crystal  system  theory  remark  E_slab+ads − E_slab − E_ads,free [eV]
Ta(NMe2)5 adsorbed on α-cristobalite SiO2(101) with 2.4 OSiMe3 and 2.4 OH per nm²  coverage 0.61 per nm², intact  RPBE-D3//r2SCAN+rVV10  not checked against measurements; one of several forms of this termination  -0.67